r²SCAN predicts that La_{Hf}-Zr_{Hf} in monoclinic hafnia (net spin 1 μB at charge 0 and 0 μB at charge -1) (remark: this method missed its lab check) has a charge-state transition level (-/0) referenced to the VBM of 0.16 eV and a charge-state transition level (-/0) under the CBM of 4.43 eV.

r2SCAN+rVV10 gives a surface Al atom (bonded to 9 Al, and to C of the adsorbate; 0.1 Å above the adsorbate-free surface's top heavy atom) beside reacted hexafluorobutadiene (split into 2 × F (on Al) and C4F4 (on Al)) on Al(111) (clean surface) (coverage 0.91 per nm²) (remark: other products may be lower) a shortest Al-Al bond distance of 2.75 angstrom, a longest Al–Al bond of 2.99 angstrom and an interatomic distance of the Al-C bond (substrate to adsorbate) of 1.99 angstrom.

rev-vdW-DF2 predicts that the reaction Rh(acac)(cod)* + H* → Rh(cod)* + Hacac* on Rh(211) (Hacac: acetylacetone (enol), acac: acetylacetonate, cod: 1,5-cyclooctadiene) (remark: this method puts whole depositions too far uphill) has a surface reaction energy ΔE, each adsorbate in its own cell of -0.51 eV.

r2SCAN+rVV10 on r2SCAN geometries gives one impact of a neutral 35 eV Ar atom on amorphous SiO2 with 4.1 Si-CH3 per nm² (incident along the normal, on a line that passes 0.98 Å from H 1.2 Å above the top and 1.54 Å from H 1.4 Å above the top, slab at 0 K, at the moment of the greatest force on the projectile) (remark: not checked against measurements; one trajectory, not a mean; a learned potential made the glass) an E_pot − E_pot(slab at rest, projectile at ∞) of 10.75 eV.

HSE06 + transition-state theory with r2SCAN prefactors gives interstitial hydrogen in amorphous gallium zinc oxide (Ga:Zn = 2:1) (168-atom sample no. 1) (remark: a learned potential made the glass; the activation energy is too high, to judge by measurements) a log D (base 10, D in cm²/s) for the +1 charge state at 100 °C of -16.1 and a log D (base 10, D in cm²/s) for the +1 charge state at 200 °C of -12.9.

ωB97M-V/SMD//B3LYP-D4 predicts that the Zr–N bond-breaking reaction of ZrF3-NH2 (a cluster representing an oxidized zirconium nitride surface) with F⁻ in water (3 further explicit waters, etchant at 1 mol/L, a path on which the metal first binds the new group) (remark: this method missed its lab check; the metal has fewer neighbors than in many solids, so may react far more easily than its film; the metal may hold too few waters; ωB97M-V's barriers on metals are below measured ones) has an electronic part (gas phase) of the Gibbs activation barrier at 25 °C of 69.0 kJ mol⁻¹, a continuum solvation contribution to ΔG‡ at 25 °C of -28.5 kJ mol⁻¹, a ΔZPE term of the free-energy barrier ΔG‡ at 25 °C of 2.1 kJ mol⁻¹, a finite-temperature enthalpy correction to the Gibbs free energy barrier (without ZPVE) at 25 °C of -3.7 kJ mol⁻¹ and an entropy correction (-TΔS) to the Gibbs activation energy at 25 °C of 8.8 kJ mol⁻¹.

ωB97M-V/C-PCM//B3LYP-D4 predicts that cleavage of SiF3-SiH2PH2 at its Si-Si bond by OH⁻ in water, as a cluster model for phosphorus-doped silicon (3 further explicit waters, etchant at 1 mol/L, an alternative to the lowest path found, associative path) (remark: this method missed its lab check; rough, as a constrained structure stands in for a saddle) has a ΔG‡(25 °C, largest rise from reactants or any earlier minimum) of 63.6 kJ mol⁻¹.

r²SCAN gives zinc(II) oxide (P63mc, no. 186) (wurtzite structure, in uniaxial strain normal to (10-10), lateral lattice held) a length of the most stretched Zn–O bond at 0% tensile strain of 1.973 angstrom, a length of the most stretched Zn–O bond at 1.2% tensile strain of 1.981 angstrom, a length of the most stretched Zn–O bond at 3% tensile strain of 1.995 angstrom, a length of the most stretched Zn–O bond at 6% tensile strain of 2.021 angstrom, a length of the most stretched Zn–O bond at 9% tensile strain of 2.056 angstrom and a length of the most stretched Zn–O bond at 12% tensile strain of 2.100 angstrom.

HSE06 predicts that Mg_{Zr}-N_{O} in monoclinic zirconium dioxide (in its lowest form at each charge) (remark: the supercell may bias an open shell's anisotropy; its two charges lie on unlike sites or axes; not checked against measurements) has a Fermi level above E_V at which the stable charge state changes between +1 and 0, for a hydrostatic volume change of -1.5% of 2.356 eV, a Fermi level above E_V at which the stable charge state changes between +1 and 0, for a hydrostatic volume change of +1.5% of 2.447 eV, a Fermi level above E_V at which the stable charge state changes between +1 and 0, with +2% biaxial strain in the (001) plane of 2.625 eV, a defect level E(+1/0) − E_v, uniaxially stressed along [100] to -1% strain of 2.353 eV and a defect level E(+1/0) − E_v, uniaxially stressed along [100] to +1% strain of 2.436 eV.

LAK on r2SCAN geometries gives titanium-doped germanium (Fd-3m) with a substitutional dopant concentration of 3.4×10²⁰ cm⁻³ (0.781 at.%) (periodic array of neutral dopants, at the undoped r2SCAN lattice, no spin-orbit coupling, conduction band edge taken at L) (remark: not checked against measurements) a calculated mean energy of the in-gap impurity band above the valence band maximum of 0.75 eV, a calculated offset from the valence band maximum to the bottom of the in-gap dopant band of 0.68 eV, a calculated high-energy edge of the impurity band in the forbidden gap, measured from the top of the valence band of 0.78 eV, a fractional occupancy f of the in-gap impurity band of 0.0 %, a Ti-projected weight of the in-gap impurity band of 75 % and a percentage of the dopant-induced band in the gap residing on the atoms next to titanium of 4 %.

PBEsol + defect scattering theory gives C_{i}-V_{Al} in Al5Mo (R-3c, no. 167) (vacancy on the 18e Al site, in a hole beside the vacant site) (remark: not checked against measurements) a direction-averaged residual resistivity per atomic percent in the dilute limit of 42.7 μΩ cm per at.%.

r²SCAN predicts that amorphous Ru50Ta50 with one Ru atom replaced by W (mean over sites) (remark: not checked against measurements; a learned potential made the glass; only 1 site gave a value; sites were chosen for an easy hop of the host's atom) has a solute–vacancy binding energy for an adjacent Ru vacancy (positive = attraction) of -0.17 eV.

HISS gives interstitial oxygen near the interface between amorphous HfO2 and the underlying amorphous InGa3Zn2O8 (1.0 Å into the amorphous InGa3Zn2O8 from interface 2, bonded to 1 Hf + 1 In + 2 O at charge +2, bonded to 2 Hf + 1 In at charge -2) (remark: one site in one model; the defect moves or rebonds away from this site; not converged with the cell's size; the same calculation in HSE06 missed its lab check) a spacing of the (q/q−1) and (q+1/q) charge transition levels, U_eff = ε(q/q−1) − ε(q+1/q), at q = -1 of -1.52 eV.

optB88-vdW//rev-vdW-DF2 predicts that CH3CH(CH3)OH(ads) → CH3C(CH3)OH(ads) + H(ads) on Ru(0001) at a CH2CHCHCH2 precoverage of 2.0 nm⁻² (1.02 nm² cell) (remark: the same calculation in rev-vdW-DF2 missed its lab check on clean surfaces' barriers) has a reaction barrier measured from the adsorbed reactant of 1.02 eV and a difference in gas-referenced transition-state energy between the covered and clean surfaces (covered − clean) of 0.24 eV.

r²SCAN predicts that In migration by the vacancy mechanism in NbC (Fm-3m) (on C's site, paired with a vacancy of C, rich limits set by the pure elements or spontaneous vacancies, ignoring other compounds) (remark: this method missed its lab check; diffusion in real samples may be far faster) has a Q with thermal equilibrium vacancies (Nb-rich limit) of 2.80 eV and a Q with thermal equilibrium vacancies (C-rich limit) of 2.86 eV.

HSE06+D3(BJ) gives a near-interface V_W in a-HfO2/1L WSe2 (3.2 Å into the monolayer WSe2 from interface 2, at a site bonded to 6 Se) (remark: one site in one model; the carrier is trapped on other atoms nearby; a broken-symmetry spin state; this method missed its lab check) an optical charge transition level from -1 to -2 with respect to the VBM of single-layer WSe2, positive upward of 0.97 eV, an ionic relaxation energy in charge state -2 after a vertical transition from charge state -1 of 0.24 eV, an optical charge transition level from -2 to -1 with respect to the VBM of single-layer WSe2, positive upward of 0.56 eV, an ionic relaxation energy in charge state -1 after a vertical transition from charge state -2 of 0.17 eV and a 1D configuration coordinate offset ΔQ, charge states -1/-2 of 2.6 amu^½ Å.

harmonic transition-state theory on RPBE//rev-vdW-DF2 gives the reaction Si3H8* → SiH3SiH2* + SiH3* on Si-terminated Mo3Si(110) precovered with 3.7 PF3 per nm² (1.35 nm² cell) (remark: the layer rearranges into a higher form than its reference, and a lower one may exist) a log10 of the backward rate constant in site⁻¹ s⁻¹ at 300 °C and unit coverages of -3.1 and a log10 of the reactive uptake coefficient at 300 °C, excluding site blocking by the layer of -22.6.

r²SCAN gives Ca-doped polar orthorhombic Hf0.25Zr0.75O2 (Pca2₁) with Ca on 6.25% of cation sites and charge-compensating vacancies on 3.12% of O sites (stress-free, one quasi-random Zr23Hf7Ca2O62 cell) (remark: not checked against measurements) a lattice constant a of 5.283 angstrom, a b lattice parameter of 5.067 angstrom and a c lattice parameter of 5.129 angstrom.

HSE06 on r2SCAN geometries gives a Zn atom (bonded to 4 O; 3.17 Å from the defect) at an O vacancy holding two H (charge 0; as two H on metals; the missing O was bonded to 1 Ga and 3 Zn; nearest metals Ga at 1.8 Å, Zn at 2.1 Å, Zn at 2.2 Å, Zn at 3.1 Å and Zn at 3.2 Å) in amorphous Ga-Zn oxide (Ga:Zn = 1:2) (remark: such values missed their lab check; a learned potential made the glass; includes a lasting rearrangement of the glass) a nuclear quadrupole coupling constant C_Q of ⁶⁷Zn of -21.2 MHz.

r2SCAN+rVV10 predicts that pyridine adsorbed on GaAs(100)-(2×2), ending in As dimers with one H each (coverage 0.78 per nm², intact) has a surface preparation energy (distortion to the adsorption geometry) of 0.04 eV, an E_def(adsorbate) of 0.01 eV, an adsorbate-slab interaction energy, excluding deformation energies of -0.54 eV and a non-local van der Waals contribution to the adsorption energy of -0.34 eV.

PBEsol on rescaled r2SCAN geometries predicts that a freestanding 2.84 nm (111) film of Al2Sc (Fd-3m, no. 227) (25 atomic layers, both faces Al-terminated and cut 1.64 Å above the next Sc layer, 300 K, current along [1-21]) (remark: not checked against measurements) has a ballistic-limit G/W (chemical potential shift Δμ = -0.2 eV) of 17.5 G₀/nm, a ballistic-limit G/W (chemical potential shift Δμ = -0.1 eV) of 17.8 G₀/nm, a ballistic-limit G/W (chemical potential shift Δμ = +0.1 eV) of 13.3 G₀/nm and a ballistic-limit G/W (chemical potential shift Δμ = +0.2 eV) of 11.8 G₀/nm.

r²SCAN gives an In atom (bonded to 4 O; 3.47 Å from the defect) at an O vacancy holding two H (charge 0; as two H on metals; the missing O was bonded to 3 In; nearest metals In at 1.8 Å, In at 2.2 Å, In at 2.3 Å, In at 3.1 Å and In at 3.3 Å) in amorphous In-Zn mixed oxide with a molar In-to-Zn ratio of 5:1 (remark: not checked against measurements; a learned potential made the glass; includes a lasting rearrangement of the glass; with the core hole its sign may differ) an initial-state contribution to the In 1s binding energy shift from the average over In atoms in the defect-free film of -0.02 eV and a ΔE_B(In 1s, initial state) with respect to the same site in the defect-free cell of 0.02 eV.

HSE06 on r2SCAN+rVV10 geometries predicts that halite-structured AlN with a cation-site Ti occupancy of 8.33% and an anion-site C occupancy of 8.33% (stress-free, one quasi-random Al44Ti4C4N44 cell) (remark: this method missed its lab check) has a calculated band-gap energy (counting any defect levels) of 2.4 eV.

rev-vdW-DF2 predicts that H2 adsorbed on Al-terminated γ-TiAl(110) precovered with 10.2 CH3 per nm² (1.37 nm² cell) (remark: this method missed its lab check on clean surfaces; the surface itself rearranges; the layer rearranges into a lower form than its reference; the layer has a lower arrangement that the search missed; may include a further rebuilding of the surface) has a binding energy to the surface (negative if bound) of -0.10 eV and a change in E_ads with respect to the pristine surface (positive = less strongly bound) of -0.05 eV.

r²SCAN predicts that interstitial Mo in rutile GeO2 (P42/mnm) has a net atomic charge of Mo from Bader analysis, defect charge state +6 of 2.81 e, a net atomic charge of Mo from Bader analysis, defect charge state +5 of 2.54 e, a net atomic charge of Mo from Bader analysis, defect charge state +3 of 2.10 e and a net atomic charge of Mo from Bader analysis, defect charge state +2 of 1.79 e.

rev-vdW-DF2 predicts that Hf(CH3O)(MeCp)2N adsorbed on Hf/N-terminated HfN(100) has a d_min(Hf_ads-Hf_surf) of 3.58 angstrom, a minimum bond length from adsorbed-species oxygen to surface hafnium of 2.23 angstrom, a minimum bond length from adsorbed-species nitrogen to surface hafnium of 1.94 angstrom, a max. Hf-C bond length (adsorbate) of 2.65 angstrom, a longest C–C bond in the adsorbed species of 1.50 angstrom and a hafnium–oxygen bond length in the adsorbate of 2.17 angstrom.

HSE06 gives C on Si's site with added H near the SiO2/4H-SiC(11-20) interface (2.3 Å into the 4H-SiC from interface 1) (remark: one site in one model; not checked against measurements) an energy released on binding a free H atom, with the defect in charge state 0 both before and after of 1.89 eV, an energy gain on capture of a neutral H atom from vacuum (Fermi level at the centre of the 4H-SiC gap, positive if exothermic) of 1.89 eV and a hydrogen binding energy referenced to the isolated atom in the n-type limit (Fermi energy at the CBM of 4H-SiC, positive if favorable) of 2.32 eV.

HSE06-D3(BJ)//r2SCAN+rVV10 gives the reaction O-H* + O-La(OH)2* → (O)2La(OH)* + H2O (condensation; following O-H* + LaCp3 → O-La(C5H5)2* + CpH and then O-La(C5H5)2* + H2O → O-La(C5H5)(OH)* + CpH and then O-La(C5H5)(OH)* + H2O → O-La(OH)2* + CpH; the grafted La is bonded to one O and two OH of the surface) on hydroxylated Al2O3(0001) of the α phase, with 15.3 bridging OH groups per nm² (1.37 nm² cell) (remark: not checked against measurements) an energy of the separated products relative to the initial state of 1.53 eV, a reaction energy, separated-product limit, at the best site found of 1.25 eV, a reaction energy to the adsorbed products, before desorption of 0.52 eV and a desorption energy E_des of the gaseous product of 1.01 eV.

r²SCAN gives tellurium at the coincidence-lattice interface between the (111) face of Cu and the (0001) face of Ru (one solute atom per 0.72 nm², matched at 13:12 surface cells, rotated by 16.1°, Ru strained by -2.7% and -2.7%) (remark: this method missed its lab check; an idealized interface, with no sites tried inside the Ru; the conductor would break within itself first) a change in ideal work of separation per segregant atom, Rice-Wang thermodynamic model, segregant on the Cu fracture surface (negative if embrittling) of -2.33 eV and a change in work of separation per unit area (solute on the Cu fracture surface) of -0.52 J m⁻².

r2SCAN+rVV10 gives polar orthorhombic (Pca21) HfO2 with Ti on 12.5% of the cation sites (clamped to the polar phase's (111) plane at +2% biaxial strain, in its own lowest orientation, one quasi-random Hf28Ti4O64 cell) a mean q_B(Ti) of 2.36 e, a mean q_B(Hf) of 2.73 e and a mean q_B(O) of -1.34 e.

HSE06 gives an O vacancy near the interface of HfO2 on GaAs(110) (2.0 Å into the amorphous HfO2 from interface 1, the upper (110) face of GaAs against HfO2, at a site bonded to 3 Hf) (remark: one site in one model; one charge is only metastable; the glass itself may hold the carrier; this method missed its lab check) a Franck–Condon (vertical) charge transition level, -1 → 0, above the GaAs valence band edge of 1.01 eV, an ionic relaxation energy in charge state 0 after a vertical transition from charge state -1 of 0.50 eV and a 1D configuration coordinate offset ΔQ, charge states 0/-1 of 3.1 amu^½ Å.

r2SCAN+rVV10 gives the band of the Si-H stretch of SiH bonded to three Si (2 modes per cell) beside the reacting site before the step SiH2Cl2(g) → SiHCl2* + H* (at two neighbouring top atoms (bare Si and bare Si)) on Si(111) with adsorbed H covering the rest of the surface (1.2 nm² cell) a ⟨d⟩ of the stretching bonds of 1.495 angstrom and a Cartesian force constant of the bonded pair projected onto the bond axis of 15.9 eV/Å².